Computed values

At the PET-OMat-S (machine-learned potential) level, Pb4CdS5 [I4/m] (remark: without LO-TO splitting) shows a highest phonon wavenumber at q = 0 (without LO–TO splitting) of 216 cm-1.

According to SevenNet-0 (machine-learned potential), Ti4InGa [C2/m] (remark: doubtful: it relaxed to a cell whose proportions differ from the given one's by over 8%; without LO-TO splitting) has a highest phonon wavenumber at q = 0 (without LO–TO splitting) of 225 cm-1.

At the DFT (PBEsol) level, HgTl4S2 [P-1] (remark: doubtful: it relaxed to a cell whose proportions differ from the given one's by over 8%; without LO-TO splitting) shows a highest phonon wavenumber at q = 0 (without LO–TO splitting) of 202 cm-1.

According to PET-OMat-S (machine-learned potential), HfFeNiSi2 [I-4m2] (remark: without LO-TO splitting) has a highest phonon wavenumber at q = 0 (without LO–TO splitting) of 510 cm-1.

At the PET-OMat-S (machine-learned potential) level, MgHfPtPd [F-43m] (remark: without LO-TO splitting) shows a highest phonon wavenumber at q = 0 (without LO–TO splitting) of 260 cm-1.

According to DFT (PBEsol), HgAsP [R3m] (remark: without LO-TO splitting) has a highest phonon wavenumber at q = 0 (without LO–TO splitting) of 417 cm-1.

At the DFT (PBEsol) level, Co3AgCu3 [R3m] (remark: without LO-TO splitting) shows a highest phonon wavenumber at q = 0 (without LO–TO splitting) of 294 cm-1.

According to DFT (PBEsol), Rh2Ga2Ge [P-3m1] (remark: without LO-TO splitting) has a highest phonon wavenumber at q = 0 (without LO–TO splitting) of 235 cm-1.

According to SevenNet-0 (machine-learned potential), Hf2Zr3Rh3 [Immm] (remark: doubtful: it relaxed to a cell whose proportions differ from the given one's by over 8%; without LO-TO splitting) has a highest phonon wavenumber at q = 0 (without LO–TO splitting) of 167 cm-1.

According to PET-OMat-S (machine-learned potential), Mg3Zn3S5Se [Cm] (remark: without LO-TO splitting) has a highest phonon wavenumber at q = 0 (without LO–TO splitting) of 342 cm-1.

According to DFT (PBEsol), SrSbS2I [P21/m] (remark: without LO-TO splitting) has a highest phonon wavenumber at q = 0 (without LO–TO splitting) of 342 cm-1.

At the PET-OMAD-S (machine-learned potential) level, Mg3Hg2Se5 [I-4m2] (remark: without LO-TO splitting) shows a highest phonon wavenumber at q = 0 (without LO–TO splitting) of 304 cm-1.

At the PET-MAD-S 1.6 (machine-learned potential) level, Ba8Ca [I4/mmm] (remark: without LO-TO splitting) shows a highest phonon wavenumber at q = 0 (without LO–TO splitting) of 105 cm-1.

According to DFT (PBEsol), Ta2RuPt [I4/mmm] (remark: without LO-TO splitting) has a highest phonon wavenumber at q = 0 (without LO–TO splitting) of 207 cm-1.

At the rVV10 level, SnPt2O6 [C2/m] (remark: without LO-TO splitting) shows a highest phonon wavenumber at q = 0 (without LO–TO splitting) of 549 cm-1.

According to Stillinger-Weber (force field), HgZnS2 [Cm] (remark: without LO-TO splitting) has a highest phonon wavenumber at q = 0 (without LO–TO splitting) of 448 cm-1.

According to PET-OMat-S (machine-learned potential), Y3GeTe2 [Immm] (remark: without LO-TO splitting) has a highest phonon wavenumber at q = 0 (without LO–TO splitting) of 198 cm-1.

According to rVV10, Ta3CSe3 [R-3] (remark: without LO-TO splitting) has a highest phonon wavenumber at q = 0 (without LO–TO splitting) of 584 cm-1.

At the rVV10 level, IrPS3Se [C2/m] (remark: without LO-TO splitting) shows a highest phonon wavenumber at q = 0 (without LO–TO splitting) of 532 cm-1.

According to rVV10, Zr4S7Se [Cm] (remark: without LO-TO splitting) has a highest phonon wavenumber at q = 0 (without LO–TO splitting) of 312 cm-1.

According to DFT (PBEsol), VMoO5 [Cm] (remark: without LO-TO splitting) has a highest phonon wavenumber at q = 0 (without LO–TO splitting) of 881 cm-1.

At the DFT (PBEsol) level, Hf3PTe3 [P21/m] (remark: without LO-TO splitting) shows a highest phonon wavenumber at q = 0 (without LO–TO splitting) of 407 cm-1.

According to DFT (PBEsol), SrRhGa [P4/nmm] (remark: without LO-TO splitting) has a highest phonon wavenumber at q = 0 (without LO–TO splitting) of 233 cm-1.

At the PET-OMat-S (machine-learned potential) level, BaCa4Te5 [C2/m] (remark: without LO-TO splitting) shows a highest phonon wavenumber at q = 0 (without LO–TO splitting) of 188 cm-1.